Simulation summary

compound & case & method & remark & thermodynamic transition level ε(+2/+1) relative to the 4H-SiC valence band maximum [eV] & thermodynamic transition level ε(+1/0) relative to the 4H-SiC valence band maximum [eV] & thermodynamic transition level ε(0/-1) relative to the 4H-SiC valence band maximum [eV] \\
\hline
Si vacancy near the interface of SiO2 on the polar faces of 4H-SiC (model 4) & C-coordinated site (CN = 4) in 4H-SiC, d = 3.8 Å from interface 2, (000$\bar{1}$) C face in contact with SiO$_{2}$ & TASK & one site in one model; the defect moves or rebonds away from this site; the same calculation in HSE06 missed its lab check & 0.98 & 1.90 & 0.92 \\